r2SCAN meta-GGA predicts that an O atom (bonded to 2 Ga and 1 Zn; 3.67 Å from the defect) at interstitial H (charge +1; as a hydroxyl; nearest metals Ga at 2.4 Å, Zn at 2.5 Å, Ga at 2.7 Å, Ga at 2.8 Å and Zn at 2.8 Å) in amorphous gallium-zinc oxide (2:1 Ga:Zn) (remark: such values missed their lab check; a learned potential made the glass; the sign means little, as η is near 1) has a C_Q (e²qQ/h) of ¹⁷O of 5.42 MHz and an EFG asymmetry parameter η of 0.98.

r2SCAN meta-GGA gives an O atom (bonded to 2 In and 1 Zn; 3.90 Å from the defect) at interstitial H (charge -1; as a hydroxyl; nearest metals Zn at 2.6 Å, In at 2.6 Å, In at 2.7 Å, Ga at 3.0 Å and In at 3.4 Å) in InGaZnO4 quenched into the amorphous state at 270 K ps⁻¹ (remark: such values missed their lab check; a learned potential made the glass; metals trap two of the electrons, and in HSE06 such forms are almost never as stable as charge +1) a C_Q (e²qQ/h) of ¹⁷O of 4.91 MHz and an EFG asymmetry parameter η of 0.38.

r2SCAN meta-GGA predicts that an O atom (bonded to 1 In and 3 Zn; 3.32 Å from the defect) at an O vacancy (charge +2; the missing O was bonded to 4 Zn; nearest metals Zn at 2.2 Å, Zn at 2.3 Å, Zn at 2.5 Å, Zn at 2.6 Å and Zn at 2.7 Å) in amorphous In-Ga-Zn oxide (In:Ga:Zn = 1:3:6) (remark: such values missed their lab check; a learned potential made the glass) has a C_Q (e²qQ/h) of ¹⁷O of 2.27 MHz and an EFG asymmetry parameter η of 0.47.

HSE06 on r2SCAN geometries gives an O atom (bonded to 1 Ga and 2 Zn at 1.79 to 1.94 Å) (the lower in coupling of 2 such) in amorphous indium gallium zinc oxide with an atomic ratio of In:Ga:Zn = 1:3:2 (defect-free, quenched sample 2) (remark: such values missed their lab check; a learned potential made the glass) a C_Q (e²qQ/h) of ¹⁷O of 4.53 MHz.

HSE06 on r2SCAN geometries predicts that an O atom (bonded to 2 In and 1 Ga at 1.92 to 2.13 Å) in amorphous In-Ga-Zn oxide (In:Ga:Zn = 10:1:1) (defect-free, quenched sample 2) (remark: such values missed their lab check; a learned potential made the glass) has a C_Q (e²qQ/h) of ¹⁷O of 5.17 MHz.

HSE06 on r2SCAN geometries gives an O atom (bonded to 2 In and 1 Ga; 2.29 Å from the defect) at interstitial H (charge -1; as a hydroxyl; nearest metals In at 2.6 Å, In at 2.7 Å, In at 2.7 Å, Zn at 2.8 Å and Ga at 2.9 Å) in amorphous In-Ga-Zn oxide (In:Ga:Zn = 5:1:6) (remark: such values missed their lab check; a learned potential made the glass; metals trap two of the electrons, and in HSE06 such forms are almost never as stable as charge +1; includes a lasting rearrangement of the glass; the sign means little, as η is near 1) a C_Q (e²qQ/h) of ¹⁷O of 5.21 MHz.

LAK on r2SCAN geometries gives an O atom (bonded to 2 In and 2 Zn; 3.36 Å from the defect) at an O vacancy (charge +2; the missing O was bonded to 1 Ga and 2 Zn; nearest metals Zn at 2.4 Å, Zn at 2.5 Å, Ga at 3.0 Å, Zn at 3.6 Å and Zn at 3.6 Å) in amorphous indium gallium zinc oxide with an atomic ratio of In:Ga:Zn = 1:1:2 (remark: such values missed their lab check; a learned potential made the glass) a C_Q (e²qQ/h) of ¹⁷O of 2.17 MHz.

r2SCAN with semicore states predicts that an O atom (bonded to 1 In, 1 Ga and 1 Zn at 1.83 to 2.21 Å) in amorphous In-Ga-Zn oxide (In:Ga:Zn = 2:2:1) (defect-free, quenched sample 3) (remark: such values missed their lab check; a learned potential made the glass) has a C_Q (e²qQ/h) of ¹⁷O of 5.75 MHz.